- orthorhombic YF3 (space group Pnma, No. 62), silicon-for-fluorine substitution, 4c site, 3 Y and 8 F neighbors at an average distance of 2.63 Å: DFT (r2SCAN) (remark: this charge state isn't settled) nearest-neighbor Si-F distance (charge state +5) 1.68 Å, off-center displacement of Si (charge state +5) 1.84 Å, nearest-neighbor Si-F distance (charge state +3) 1.76 Å, off-center displacement of Si (charge state +3) 1.49 Å, nearest-neighbor Si-F distance (charge state +1) 1.85 Å, off-center displacement of Si (charge state +1) 0.83 Å